Relaxed structures from a DFT study of H at the Σ7 (111) twist grain boundary in fcc Cu

They can include metastable forms and reference structures, such as a clean host or a free molecule. Learned potentials proposed many of the starting structures, and made any amorphous part.

A periodic cell (Cu273H), relaxed in r2SCAN with the first 42 atoms held:
274
Lattice="10.0342 5.7932 0 -10.0342 5.7932 0 0.9193 1.8469 27.0566" pbc="T T T"
Cu -2.649 2.04 0.041
Cu -4.966 2.892 0.038
Cu 1.723 2.892 0.038
Cu -0.711 3.716 0.015
Cu 5.978 3.716 0.015
Cu -7.898 6.226 0.034
Cu -1.209 6.226 0.034
Cu 5.481 6.226 0.034
Cu -5.994 7.833 0.041
Cu 0.696 7.833 0.041
Cu -1.621 8.685 0.038
Cu 2.634 9.509 0.015
Cu -0.296 1.278 0.087
Cu -3.052 4.601 0.088
Cu 3.637 4.601 0.088
Cu -5.489 5.315 0.107
Cu 1.201 5.315 0.107
Cu 7.89 5.315 0.107
Cu -3.64 7.071 0.087
Cu 3.049 7.071 0.087
Cu 0.293 10.394 0.088
Cu 1.228 2.668 24.914
Cu -2.705 5.989 24.91
Cu 3.984 5.988 24.91
Cu -4.551 7.746 24.891
Cu 2.138 7.746 24.891
Cu 8.828 7.746 24.891
Cu -2.117 8.461 24.914
Cu 4.572 8.461 24.914
Cu 0.64 11.782 24.91
Cu 3.565 3.552 24.982
Cu -0.69 4.374 24.962
Cu -5.063 5.232 24.956
Cu 1.626 5.232 24.956
Cu -6.964 6.836 24.963
Cu -0.274 6.836 24.963
Cu 6.415 6.836 24.963
Cu 0.22 9.345 24.982
Cu 6.91 9.345 24.982
Cu -4.034 10.167 24.962
Cu 2.655 10.167 24.962
Cu -1.718 11.024 24.956
Cu 2.643 1.78 2.119
Cu 0.261 2.625 2.111
Cu -2.128 3.428 2.108
Cu 4.562 3.429 2.107
Cu -4.511 4.259 2.134
Cu 2.178 4.259 2.134
Cu -6.929 5.09 2.115
Cu -0.24 5.09 2.115
Cu 6.45 5.091 2.116
Cu -9.305 5.936 2.129
Cu -2.615 5.936 2.13
Cu 4.074 5.936 2.131
Cu -5.011 6.743 2.133
Cu 1.678 6.743 2.133
Cu 8.368 6.743 2.134
Cu -0.701 7.573 2.119
Cu 5.988 7.573 2.12
Cu -3.083 8.419 2.111
Cu 3.606 8.418 2.111
Cu 1.217 9.221 2.107
Cu -1.166 10.052 2.134
Cu 1.22 1.503 4.181
Cu -1.168 2.326 4.18
Cu -3.554 3.149 4.185
Cu 3.136 3.15 4.182
Cu -5.948 3.983 4.182
Cu 0.74 3.983 4.182
Cu -1.651 4.806 4.179
Cu 5.039 4.807 4.181
Cu -4.035 5.636 4.19
Cu 2.653 5.635 4.19
Cu 9.343 5.636 4.189
Cu -6.428 6.461 4.183
Cu 0.261 6.46 4.184
Cu 6.95 6.461 4.186
Cu -2.124 7.296 4.183
Cu 4.564 7.295 4.184
Cu -4.511 8.12 4.179
Cu 2.178 8.118 4.179
Cu -0.209 8.942 4.182
Cu -2.603 9.777 4.184
Cu 1.694 10.599 4.178
Cu -0.206 1.215 6.244
Cu 1.705 2.869 6.242
Cu -0.687 3.697 6.244
Cu -3.074 4.521 6.248
Cu 3.615 4.522 6.247
Cu 1.227 5.35 6.248
Cu -5.461 5.351 6.246
Cu -7.852 6.178 6.238
Cu -1.162 6.177 6.243
Cu 5.527 6.178 6.245
Cu -3.549 7.009 6.244
Cu 3.139 7.007 6.246
Cu -5.937 7.834 6.243
Cu 0.751 7.831 6.246
Cu -1.637 8.663 6.246
Cu 5.049 8.662 6.247
Cu -4.029 9.491 6.245
Cu 2.66 9.489 6.242
Cu 0.271 10.314 6.243
Cu 7.918 5.352 6.251
Cu 7.44 7.832 6.25
Cu 0.273 2.589 8.303
Cu -2.113 3.409 8.317
Cu 4.578 3.412 8.312
Cu -4.5 4.234 8.311
Cu 2.189 4.233 8.31
Cu -6.886 5.068 8.301
Cu -0.197 5.067 8.309
Cu 6.494 5.071 8.31
Cu -2.587 5.894 8.302
Cu 4.101 5.893 8.305
Cu -4.969 6.724 8.306
Cu 1.716 6.72 8.311
Cu 8.408 6.723 8.316
Cu -7.363 7.548 8.298
Cu -0.675 7.545 8.307
Cu 6.013 7.547 8.312
Cu -3.066 8.383 8.306
Cu 3.619 8.38 8.309
Cu 1.231 9.2 8.309
Cu -1.153 10.029 8.313
Cu 0.756 11.684 8.295
Cu 1.233 1.476 10.335
Cu -1.148 2.307 10.392
Cu -3.542 3.115 10.387
Cu 3.152 3.111 10.379
Cu 0.761 3.958 10.375
Cu -1.62 4.787 10.363
Cu 5.073 4.787 10.365
Cu -4.008 5.594 10.362
Cu 2.679 5.59 10.365
Cu -6.375 6.442 10.355
Cu 0.305 6.437 10.374
Cu 6.996 6.443 10.378
Cu -2.11 7.272 10.356
Cu 4.576 7.271 10.359
Cu -4.487 8.103 10.378
Cu 2.191 8.093 10.382
Cu -0.2 8.902 10.38
Cu -2.58 9.757 10.375
Cu 4.106 9.752 10.373
Cu 1.723 10.569 10.35
Cu -0.661 11.387 10.37
Cu -7.784 6.169 12.328
Cu 1.684 2.866 12.426
Cu -2.995 4.466 12.423
Cu 3.699 4.464 12.425
Cu -1.126 6.213 12.383
Cu 5.565 6.212 12.384
Cu -3.559 6.924 12.402
Cu 3.124 6.923 12.403
Cu 9.814 6.923 12.408
Cu -1.677 8.646 12.449
Cu 5.017 8.644 12.449
Cu 0.347 10.24 12.421
Cu -0.651 3.698 12.456
Cu -5.412 5.31 12.465
Cu 1.27 5.311 12.471
Cu 7.963 5.314 12.472
Cu -5.899 7.824 12.463
Cu 0.762 7.816 12.475
Cu 7.457 7.824 12.483
Cu -3.987 9.487 12.453
Cu 2.7 9.468 12.451
H -8.545 7.191 13.56
Cu 2.604 2.433 14.626
Cu -1.782 3.282 14.586
Cu 0.644 4.118 14.586
Cu -3.697 4.974 14.624
Cu 2.988 4.978 14.623
Cu -5.534 6.592 14.593
Cu 1.145 6.598 14.596
Cu 7.819 6.587 14.598
Cu -3.123 7.463 14.65
Cu 3.566 7.465 14.648
Cu -0.742 8.2 14.607
Cu 5.943 8.206 14.608
Cu -5.123 9.069 14.58
Cu 1.567 9.075 14.581
Cu -2.697 9.883 14.576
Cu 3.997 9.893 14.569
Cu -0.373 10.751 14.629
Cu 0.165 1.68 14.7
Cu -1.287 5.708 14.671
Cu 5.405 5.703 14.669
Cu 2.057 11.499 14.66
Cu -0.307 3.026 16.692
Cu 2.082 3.822 16.671
Cu -2.225 4.648 16.695
Cu 4.463 4.645 16.692
Cu -6.5 5.485 16.666
Cu 0.191 5.49 16.681
Cu 6.878 5.476 16.677
Cu -4.114 6.32 16.685
Cu 2.574 6.323 16.683
Cu 9.258 6.313 16.696
Cu -8.416 7.137 16.718
Cu -1.724 7.137 16.697
Cu 4.967 7.135 16.693
Cu -6.029 7.96 16.678
Cu 0.664 7.965 16.679
Cu 7.353 7.96 16.681
Cu -3.653 8.807 16.674
Cu 3.041 8.812 16.671
Cu -1.262 9.607 16.671
Cu 5.431 9.613 16.663
Cu 1.12 10.444 16.687
Cu -3.159 3.547 18.747
Cu 3.529 3.546 18.749
Cu 5.921 4.378 18.746
Cu -5.064 5.205 18.737
Cu 1.627 5.207 18.742
Cu 4.012 6.032 18.749
Cu 6.404 6.858 18.748
Cu -4.59 7.691 18.742
Cu 2.102 7.694 18.742
Cu 8.79 7.692 18.75
Cu -2.203 8.518 18.746
Cu 4.488 8.518 18.74
Cu 0.186 9.342 18.746
Cu 2.579 10.175 18.742
Cu -1.721 10.997 18.745
Cu 1.143 2.728 18.754
Cu -0.767 4.385 18.751
Cu -2.677 6.034 18.753
Cu -6.973 6.858 18.753
Cu -0.286 6.863 18.751
Cu 0.666 11.824 18.759
Cu -1.715 3.271 20.814
Cu 0.679 4.106 20.812
Cu -3.624 4.926 20.813
Cu 3.067 4.926 20.814
Cu -1.236 5.753 20.815
Cu 5.453 5.75 20.812
Cu -5.538 6.584 20.81
Cu 1.151 6.586 20.809
Cu 7.839 6.585 20.811
Cu -3.149 7.41 20.806
Cu 3.542 7.411 20.804
Cu 10.231 7.411 20.81
Cu -7.451 8.238 20.818
Cu -0.763 8.241 20.815
Cu 5.927 8.238 20.813
Cu -5.06 9.062 20.812
Cu 1.63 9.064 20.81
Cu -2.667 9.897 20.81
Cu 4.024 9.897 20.806
Cu -0.28 10.719 20.817
Cu 2.109 11.543 20.815
Cu -0.256 3.003 22.864
Cu 2.126 3.833 22.89
Cu -2.175 4.636 22.885
Cu 4.516 4.635 22.885
Cu 0.207 5.482 22.878
Cu 6.896 5.481 22.877
Cu -4.101 6.31 22.865
Cu 2.588 6.311 22.863
Cu -8.395 7.118 22.869
Cu -1.706 7.12 22.868
Cu 4.983 7.119 22.867
Cu -6.019 7.962 22.883
Cu 0.671 7.963 22.882
Cu 7.36 7.963 22.882
Cu -3.601 8.796 22.862
Cu 3.088 8.796 22.861
Cu -1.22 9.626 22.89
Cu 5.47 9.625 22.887
Cu 1.171 10.428 22.886
Cu 3.552 11.273 22.877
Cu -0.757 12.103 22.866

A periodic cell (Cu273H), relaxed in r2SCAN with the first 42 atoms held:
274
Lattice="10.0342 5.7932 0 -10.0342 5.7932 0 0.9193 1.8469 27.0566" pbc="T T T"
Cu -2.649 2.04 0.041
Cu -4.966 2.892 0.038
Cu 1.723 2.892 0.038
Cu -0.711 3.716 0.015
Cu 5.978 3.716 0.015
Cu -7.898 6.226 0.034
Cu -1.209 6.226 0.034
Cu 5.481 6.226 0.034
Cu -5.994 7.833 0.041
Cu 0.696 7.833 0.041
Cu -1.621 8.685 0.038
Cu 2.634 9.509 0.015
Cu -0.296 1.278 0.087
Cu -3.052 4.601 0.088
Cu 3.637 4.601 0.088
Cu -5.489 5.315 0.107
Cu 1.201 5.315 0.107
Cu 7.89 5.315 0.107
Cu -3.64 7.071 0.087
Cu 3.049 7.071 0.087
Cu 0.293 10.394 0.088
Cu 1.228 2.668 24.914
Cu -2.705 5.989 24.91
Cu 3.984 5.988 24.91
Cu -4.551 7.746 24.891
Cu 2.138 7.746 24.891
Cu 8.828 7.746 24.891
Cu -2.117 8.461 24.914
Cu 4.572 8.461 24.914
Cu 0.64 11.782 24.91
Cu 3.565 3.552 24.982
Cu -0.69 4.374 24.962
Cu -5.063 5.232 24.956
Cu 1.626 5.232 24.956
Cu -6.964 6.836 24.963
Cu -0.274 6.836 24.963
Cu 6.415 6.836 24.963
Cu 0.22 9.345 24.982
Cu 6.91 9.345 24.982
Cu -4.034 10.167 24.962
Cu 2.655 10.167 24.962
Cu -1.718 11.024 24.956
Cu 2.635 1.78 2.119
Cu 0.252 2.625 2.112
Cu -2.137 3.428 2.108
Cu 4.553 3.428 2.107
Cu -4.52 4.258 2.134
Cu 2.169 4.258 2.134
Cu -6.938 5.09 2.115
Cu -0.249 5.09 2.115
Cu 6.441 5.091 2.115
Cu -9.313 5.936 2.13
Cu -2.624 5.935 2.13
Cu 4.065 5.936 2.13
Cu -5.02 6.743 2.133
Cu 1.67 6.743 2.133
Cu 8.359 6.743 2.133
Cu -0.71 7.572 2.119
Cu 5.979 7.573 2.119
Cu -3.092 8.418 2.111
Cu 3.597 8.418 2.112
Cu 1.208 9.221 2.108
Cu -1.175 10.052 2.133
Cu 1.203 1.503 4.183
Cu -1.184 2.326 4.18
Cu -3.572 3.149 4.184
Cu 3.118 3.149 4.183
Cu -5.965 3.983 4.183
Cu 0.724 3.983 4.184
Cu -1.668 4.806 4.181
Cu 5.021 4.806 4.179
Cu -4.053 5.635 4.189
Cu 2.636 5.636 4.189
Cu 9.326 5.636 4.189
Cu -6.446 6.46 4.184
Cu 0.244 6.46 4.185
Cu 6.933 6.46 4.184
Cu -2.142 7.295 4.182
Cu 4.547 7.295 4.182
Cu -4.528 8.119 4.179
Cu 2.16 8.119 4.181
Cu -0.226 8.942 4.183
Cu -2.62 9.776 4.181
Cu 1.677 10.599 4.179
Cu -0.231 1.214 6.245
Cu 1.68 2.868 6.246
Cu -0.711 3.696 6.246
Cu -3.099 4.52 6.247
Cu 3.59 4.521 6.245
Cu -5.487 5.35 6.249
Cu 1.202 5.351 6.249
Cu 7.892 5.351 6.246
Cu -7.878 6.178 6.243
Cu -1.189 6.178 6.244
Cu 5.501 6.178 6.242
Cu -3.576 7.007 6.244
Cu 3.113 7.008 6.245
Cu -5.964 7.831 6.244
Cu 0.725 7.832 6.247
Cu 7.414 7.832 6.247
Cu -1.665 8.661 6.244
Cu 5.023 8.661 6.246
Cu -4.055 9.49 6.242
Cu 2.634 9.489 6.245
Cu 0.246 10.315 6.245
Cu 0.242 2.587 8.309
Cu -2.147 3.408 8.313
Cu 4.543 3.408 8.306
Cu -4.534 4.233 8.31
Cu 2.157 4.234 8.31
Cu -6.919 5.068 8.306
Cu -0.23 5.069 8.308
Cu 6.459 5.069 8.303
Cu -2.622 5.892 8.302
Cu 4.066 5.894 8.301
Cu -5.007 6.721 8.312
Cu 1.682 6.723 8.312
Cu 8.372 6.723 8.31
Cu -7.399 7.545 8.306
Cu -0.711 7.548 8.309
Cu 5.978 7.547 8.308
Cu -3.104 8.379 8.303
Cu 3.586 8.38 8.311
Cu 1.199 9.203 8.312
Cu -1.187 10.028 8.306
Cu 0.724 11.687 8.303
Cu 1.192 1.479 10.357
Cu -1.192 2.306 10.385
Cu -3.586 3.112 10.384
Cu 3.105 3.108 10.376
Cu 0.724 3.96 10.376
Cu -1.659 4.782 10.36
Cu 5.028 4.781 10.351
Cu -4.052 5.591 10.364
Cu 2.636 5.596 10.363
Cu -6.427 6.436 10.374
Cu 0.261 6.442 10.376
Cu 6.951 6.442 10.37
Cu -2.157 7.268 10.355
Cu 4.533 7.27 10.361
Cu -4.54 8.095 10.38
Cu 2.151 8.101 10.387
Cu -0.238 8.907 10.38
Cu -2.619 9.749 10.361
Cu 4.067 9.751 10.375
Cu 1.688 10.578 10.36
Cu -0.704 11.389 10.362
Cu 3.624 4.446 12.401
Cu -3.042 4.466 12.415
Cu 7.948 5.312 12.441
Cu -7.87 6.21 12.38
Cu -1.182 6.205 12.378
Cu 5.484 6.217 12.376
Cu -3.619 6.925 12.411
Cu 3.069 6.922 12.414
Cu 9.764 6.93 12.41
Cu -1.7 8.625 12.444
Cu -4.034 9.442 12.43
Cu 0.309 10.251 12.416
Cu 1.623 2.844 12.455
Cu -0.682 3.696 12.451
Cu -5.467 5.311 12.462
Cu 1.217 5.316 12.463
Cu -5.971 7.817 12.477
Cu 0.726 7.82 12.478
Cu 7.414 7.838 12.477
Cu 4.972 8.64 12.46
Cu 2.662 9.489 12.453
H 6.465 5.095 13.399
Cu 0.269 1.668 14.641
Cu 2.63 2.416 14.6
Cu -1.743 3.283 14.589
Cu 0.688 4.094 14.572
Cu -3.656 4.987 14.634
Cu 3.027 4.984 14.625
Cu -5.507 6.593 14.591
Cu 1.181 6.596 14.591
Cu 7.902 6.619 14.606
Cu -3.082 7.459 14.642
Cu 3.61 7.467 14.641
Cu -0.711 8.214 14.601
Cu 5.983 8.229 14.608
Cu -5.106 9.057 14.602
Cu 1.602 9.065 14.59
Cu -2.642 9.878 14.594
Cu 4.034 9.891 14.575
Cu -0.3 10.776 14.636
Cu -1.23 5.706 14.671
Cu 5.435 5.735 14.715
Cu 2.117 11.495 14.671
Cu -0.273 3.016 16.67
Cu 2.119 3.82 16.664
Cu 4.498 4.645 16.702
Cu -2.189 4.651 16.693
Cu -6.46 5.482 16.678
Cu 0.23 5.481 16.674
Cu 6.922 5.486 16.694
Cu -4.082 6.327 16.687
Cu 2.609 6.324 16.683
Cu 9.3 6.322 16.691
Cu -8.38 7.135 16.693
Cu -1.69 7.138 16.692
Cu 4.999 7.145 16.704
Cu -6 7.959 16.684
Cu 0.696 7.961 16.678
Cu 7.382 7.965 16.682
Cu -3.618 8.813 16.672
Cu 3.074 8.812 16.672
Cu -1.223 9.615 16.666
Cu 5.464 9.621 16.67
Cu 1.159 10.44 16.696
Cu 1.168 2.725 18.741
Cu -3.133 3.549 18.748
Cu 3.555 3.547 18.75
Cu -0.739 4.381 18.744
Cu -5.036 5.209 18.746
Cu 1.654 5.206 18.74
Cu -0.26 6.859 18.747
Cu -4.563 7.695 18.744
Cu 2.128 7.693 18.742
Cu 8.816 7.693 18.744
Cu -2.176 8.519 18.742
Cu 4.514 8.521 18.745
Cu 0.212 9.339 18.746
Cu 2.606 10.174 18.747
Cu -1.689 10.999 18.75
Cu 5.95 4.381 18.752
Cu -2.651 6.035 18.75
Cu 4.038 6.035 18.755
Cu -6.951 6.859 18.751
Cu 6.43 6.862 18.756
Cu 0.694 11.826 18.752
Cu -1.697 3.271 20.811
Cu 0.697 4.104 20.807
Cu -3.605 4.927 20.815
Cu 3.084 4.927 20.816
Cu -1.218 5.751 20.812
Cu 5.471 5.751 20.816
Cu -5.522 6.587 20.809
Cu 1.169 6.585 20.807
Cu 7.858 6.585 20.812
Cu -3.13 7.411 20.805
Cu 3.559 7.412 20.807
Cu 10.249 7.411 20.805
Cu -7.435 8.239 20.814
Cu -0.745 8.238 20.814
Cu 5.945 8.24 20.817
Cu -5.043 9.064 20.814
Cu 1.648 9.063 20.811
Cu -2.647 9.897 20.812
Cu 4.042 9.898 20.81
Cu -0.259 10.719 20.817
Cu 2.126 11.543 20.814
Cu -0.247 3.003 22.861
Cu 2.134 3.833 22.889
Cu -2.165 4.636 22.885
Cu 4.524 4.636 22.887
Cu 0.216 5.481 22.876
Cu 6.906 5.481 22.878
Cu -4.092 6.311 22.863
Cu 2.597 6.31 22.864
Cu -8.387 7.119 22.867
Cu -1.697 7.119 22.868
Cu 4.992 7.12 22.869
Cu -6.01 7.964 22.883
Cu 0.68 7.963 22.881
Cu 7.369 7.964 22.883
Cu -3.592 8.796 22.863
Cu 3.097 8.796 22.863
Cu -1.21 9.625 22.889
Cu 5.479 9.626 22.89
Cu 1.18 10.428 22.887
Cu 3.561 11.275 22.877
Cu -0.747 12.103 22.864

A slab (Cu273H), relaxed in r2SCAN with the first 42 atoms held:
274
Lattice="10.0342 5.7932 0 -10.0342 5.7932 0 0 0 37.83" pbc="T T F"
Cu -1.196 1.985 16.758
Cu 1.238 2.7 16.771
Cu -3.12 3.577 16.845
Cu 3.57 3.576 16.845
Cu -7.377 4.401 16.824
Cu -0.688 4.401 16.824
Cu 6.002 4.401 16.824
Cu -5.055 5.263 16.818
Cu 1.634 5.263 16.818
Cu 8.324 5.262 16.818
Cu -9.389 6.02 16.764
Cu -2.7 6.02 16.764
Cu 3.989 6.02 16.764
Cu -6.956 6.858 16.823
Cu -0.267 6.858 16.823
Cu 6.422 6.858 16.823
Cu -4.541 7.778 16.758
Cu 2.148 7.778 16.758
Cu -2.107 8.493 16.771
Cu 4.583 8.493 16.771
Cu 0.225 9.37 16.845
Cu -6.488 5.548 18.933
Cu 0.201 5.548 18.933
Cu 6.891 5.547 18.933
Cu -1.233 1.346 19.019
Cu -3.642 2.269 18.954
Cu 3.047 2.269 18.954
Cu 0.613 3.101 19.006
Cu -1.733 3.868 18.957
Cu 4.956 3.868 18.957
Cu -4.057 4.72 18.957
Cu 2.633 4.72 18.957
Cu -8.827 6.426 19.011
Cu -2.138 6.426 19.011
Cu 4.552 6.426 19.011
Cu -4.577 7.139 19.019
Cu 2.112 7.139 19.019
Cu -0.297 8.062 18.954
Cu -2.732 8.894 19.006
Cu 3.957 8.894 19.006
Cu 1.612 9.661 18.957
Cu -0.712 10.513 18.957
H 4.04 6.058 5.53
Cu 0.217 1.644 6.511
Cu -4.067 2.49 6.526
Cu 2.607 2.472 6.513
Cu -1.687 3.302 6.513
Cu 5.003 3.279 6.526
Cu -5.994 4.127 6.512
Cu 0.698 4.128 6.512
Cu -3.604 4.959 6.512
Cu 3.088 4.958 6.462
Cu -7.905 5.784 6.512
Cu -1.219 5.781 6.512
Cu 5.471 5.785 6.461
Cu -5.518 6.604 6.512
Cu 1.152 6.615 6.525
Cu 7.863 6.611 6.512
Cu -3.123 7.436 6.511
Cu 3.564 7.435 6.461
Cu -0.742 8.271 6.514
Cu 1.651 9.094 6.513
Cu -2.65 9.923 6.512
Cu -0.258 10.748 6.512
Cu 2.143 3.866 8.529
Cu 6.887 5.509 8.529
Cu 3.092 8.796 8.528
Cu -0.737 0.539 8.554
Cu 1.651 1.367 8.554
Cu -2.65 2.192 8.556
Cu -0.259 3.021 8.554
Cu -4.562 3.851 8.556
Cu -2.172 4.676 8.555
Cu 4.519 4.677 8.565
Cu -6.473 5.506 8.556
Cu 0.219 5.503 8.556
Cu -4.083 6.334 8.553
Cu 2.607 6.333 8.564
Cu -1.692 7.161 8.554
Cu 4.997 7.161 8.564
Cu -5.996 7.99 8.556
Cu 0.698 7.989 8.556
Cu -3.603 8.818 8.555
Cu -1.214 9.645 8.556
Cu 1.174 10.471 8.555
Cu -1.215 1.916 10.608
Cu 1.181 2.751 10.598
Cu -3.126 3.57 10.611
Cu 3.562 3.571 10.616
Cu -7.423 4.392 10.6
Cu -0.733 4.398 10.61
Cu 5.956 4.399 10.614
Cu -5.036 5.227 10.61
Cu 1.654 5.227 10.614
Cu 8.336 5.23 10.6
Cu -9.336 6.054 10.61
Cu -2.647 6.054 10.61
Cu 4.043 6.054 10.614
Cu -6.949 6.883 10.611
Cu -0.257 6.882 10.61
Cu 6.432 6.881 10.614
Cu -4.56 7.712 10.607
Cu 2.131 7.713 10.612
Cu -2.17 8.54 10.609
Cu 4.519 8.54 10.612
Cu 0.221 9.365 10.612
Cu 0.223 1.646 12.661
Cu -4.081 2.474 12.678
Cu 2.607 2.473 12.679
Cu -1.689 3.296 12.673
Cu 5 3.296 12.677
Cu -5.986 4.131 12.675
Cu 0.705 4.129 12.675
Cu -3.598 4.954 12.676
Cu 3.092 4.954 12.679
Cu -7.9 5.775 12.668
Cu -1.21 5.777 12.673
Cu 5.478 5.777 12.675
Cu -5.516 6.612 12.67
Cu 1.174 6.612 12.674
Cu 7.864 6.611 12.674
Cu -3.123 7.438 12.666
Cu 3.567 7.438 12.669
Cu -0.736 8.267 12.674
Cu 1.656 9.091 12.678
Cu -2.639 9.924 12.675
Cu -0.256 10.748 12.671
Cu -0.739 0.546 14.721
Cu 1.656 1.352 14.724
Cu -2.656 2.197 14.745
Cu -0.24 3.028 14.724
Cu -4.545 3.861 14.749
Cu -2.157 4.662 14.744
Cu 4.532 4.662 14.746
Cu -6.466 5.508 14.738
Cu 0.224 5.506 14.739
Cu 6.914 5.507 14.74
Cu -4.086 6.339 14.723
Cu 2.604 6.339 14.725
Cu -1.688 7.147 14.725
Cu 5.002 7.147 14.727
Cu -6.001 7.989 14.745
Cu 0.688 7.99 14.745
Cu -3.583 8.822 14.725
Cu 3.106 8.822 14.726
Cu -1.199 9.654 14.748
Cu 1.186 10.457 14.743
Cu 2.144 3.861 14.75
Cu -3.143 3.613 21.041
Cu 3.546 3.613 21.041
Cu -5.527 4.456 21.031
Cu 1.163 4.456 21.031
Cu -7.914 5.26 21.03
Cu -1.225 5.26 21.03
Cu 5.465 5.26 21.03
Cu -6.027 6.924 21.034
Cu 0.662 6.923 21.034
Cu 7.352 6.923 21.035
Cu 0.202 9.407 21.041
Cu -2.182 10.249 21.031
Cu -0.265 0.299 21.055
Cu 1.632 1.974 21.053
Cu -0.765 2.781 21.053
Cu -3.61 6.092 21.055
Cu 3.08 6.092 21.054
Cu -1.713 7.768 21.052
Cu 4.977 7.768 21.053
Cu -4.11 8.574 21.053
Cu 2.58 8.574 21.053
Cu 0.2 1.682 23.114
Cu -2.193 2.507 23.108
Cu -4.578 3.342 23.108
Cu 2.111 3.342 23.108
Cu -6.965 4.164 23.104
Cu -0.275 4.164 23.104
Cu 6.414 4.164 23.104
Cu -2.663 4.989 23.108
Cu 4.027 4.989 23.107
Cu -5.057 5.822 23.105
Cu 1.633 5.822 23.105
Cu 8.322 5.822 23.105
Cu -7.448 6.645 23.105
Cu -0.759 6.645 23.104
Cu 5.931 6.646 23.104
Cu -3.145 7.475 23.114
Cu 3.544 7.475 23.114
Cu -5.538 8.3 23.108
Cu 1.151 8.3 23.108
Cu -1.234 9.135 23.108
Cu 0.682 10.783 23.108
Cu -1.235 1.404 25.175
Cu -3.624 2.232 25.173
Cu 3.065 2.231 25.173
Cu 0.677 3.06 25.175
Cu -1.711 3.886 25.173
Cu 4.978 3.886 25.173
Cu -4.101 4.716 25.173
Cu 2.589 4.716 25.173
Cu -6.49 5.542 25.172
Cu 0.199 5.542 25.171
Cu 6.888 5.542 25.171
Cu -8.879 6.369 25.175
Cu -2.19 6.369 25.174
Cu 4.5 6.369 25.175
Cu -4.58 7.197 25.175
Cu 2.11 7.197 25.175
Cu -0.28 8.025 25.173
Cu -2.667 8.853 25.175
Cu 4.022 8.853 25.174
Cu 1.634 9.679 25.173
Cu -0.756 10.509 25.173
Cu -0.282 0.299 27.24
Cu 1.63 1.954 27.24
Cu -0.759 2.782 27.24
Cu -3.149 3.609 27.238
Cu 3.541 3.61 27.238
Cu -5.538 4.437 27.238
Cu 1.152 4.438 27.238
Cu -7.927 5.265 27.239
Cu -1.237 5.264 27.238
Cu 5.452 5.264 27.238
Cu -3.626 6.092 27.24
Cu 3.063 6.093 27.24
Cu -6.016 6.92 27.239
Cu 0.674 6.92 27.238
Cu 7.363 6.92 27.238
Cu -1.715 7.747 27.239
Cu 4.974 7.747 27.239
Cu -4.104 8.575 27.24
Cu 2.585 8.575 27.24
Cu 0.196 9.403 27.238
Cu -2.193 10.231 27.238
Cu 0.198 1.673 29.299
Cu -2.191 2.501 29.298
Cu -4.58 3.329 29.298
Cu 2.109 3.329 29.298
Cu -6.969 4.156 29.298
Cu -0.279 4.156 29.298
Cu 6.41 4.156 29.298
Cu -2.669 4.984 29.298
Cu 4.021 4.984 29.298
Cu -5.058 5.812 29.298
Cu 1.631 5.811 29.298
Cu 8.321 5.811 29.298
Cu -7.447 6.639 29.298
Cu -0.758 6.639 29.298
Cu 5.932 6.639 29.298
Cu -3.147 7.467 29.299
Cu 3.543 7.467 29.299
Cu -5.536 8.294 29.298
Cu 1.154 8.294 29.298
Cu -1.235 9.122 29.297
Cu 0.676 10.777 29.298
Cu -1.234 1.396 31.34
Cu -3.623 2.224 31.34
Cu 3.067 2.224 31.34
Cu 0.678 3.051 31.34
Cu -1.711 3.879 31.34
Cu 4.978 3.879 31.34
Cu -4.101 4.707 31.34
Cu 2.589 4.707 31.34
Cu -6.49 5.534 31.34
Cu 0.2 5.534 31.34
Cu 6.889 5.534 31.34
Cu -8.879 6.362 31.34
Cu -2.189 6.362 31.34
Cu 4.5 6.362 31.34
Cu -4.578 7.189 31.34
Cu 2.111 7.189 31.34
Cu -0.278 8.017 31.339
Cu -2.667 8.845 31.34
Cu 4.022 8.845 31.34
Cu 1.633 9.672 31.34
Cu -0.756 10.5 31.34
